With r2SCAN meta-GGA, we obtain for cubic BaGd2O4 (barium gadolinium oxide) [Fd-3m, No. 227] (temperature: 600 K) a median free path (heat carriers) of 48 nm, a median speed (heat carriers) of 2.3 km/s and a median lifetime (heat carriers) of 17 ps.

Calculations on electrons as charge carriers in monoclinic GePtS2Se [C2/m, No. 12] with HSE06 + SOC yield a highest power factor over relaxation time (300 K) of 7.3 ×10¹⁰ W/(m K² s), a highest power factor over relaxation time (600 K) of 20 ×10¹⁰ W/(m K² s) and a highest power factor over relaxation time (900 K) of 34 ×10¹⁰ W/(m K² s).

With r2SCAN meta-GGA, we obtain for LiGaSe2 [Pna21] a static dielectric constant of 8.0.

Calculations on electrons in Mg2Al2Te2S3 [P-3m1] with r2SCAN + SOC yield a Seebeck coefficient at 600 K (doping 1e+18 per cm³) of -602 μV/K, a Seebeck coefficient at 600 K (doping 1e+19 per cm³) of -404 μV/K, a Seebeck coefficient at 600 K (doping 1e+20 per cm³) of -216 μV/K and a Seebeck coefficient at 600 K (doping 1e+21 per cm³) of -73 μV/K.

Calculations on trigonal CrLaO6Te [P-31c, No. 163] (temperature: 300 K) with r2SCAN+U yield a lattice thermal conductivity (a) of 8.6 W/(m K), a lattice thermal conductivity (b) of 8.6 W/(m K) and a lattice thermal conductivity (c) of 6.2 W/(m K).

With GGA-PBEsol, we obtain for tetragonal MnPd4PtP (manganese palladium platinum phosphide) [P4/mmm, No. 123] a resistivity at 300 K (a) of 8.7 μΩ cm and a resistivity at 300 K (c) of 8.0 μΩ cm.

With r2SCAN+rVV10, we obtain for Mg2Cd3TeS4 [I-4m2] a rms displacement along one axis at 298 K (Mg) of 0.119 Å, a rms displacement along one axis at 298 K (Cd) of 0.137 Å, a rms displacement along one axis at 298 K (Te) of 0.131 Å and a rms displacement along one axis at 298 K (S) of 0.114 Å.

Calculations on hole transport in hexagonal calcium monophosphide [P-62m, No. 189] with r2SCAN + SOC (remark: The undoped crystal's own electrons and holes change the coefficient by 10 μV/K or more up to 10¹⁸ per cm³ at 600 K and up to 10¹⁹ at 900 K, and the second set's often at heavier doping and lower temperature too. Those values, of which some even have their sign reversed, hang on the gap, and on giving electrons and holes the same relaxation time. r2SCAN usually makes a gap too narrow. HSE06 gives these bands a gap of 0.97 eV) yield a Seebeck coefficient at 900 K (doping 1e+18 per cm³) of -49 μV/K, a Seebeck coefficient at 900 K (doping 1e+19 per cm³) of 314 μV/K, a Seebeck coefficient at 900 K (doping 1e+20 per cm³) of 232 μV/K and a Seebeck coefficient at 900 K (doping 1e+21 per cm³) of 84 μV/K.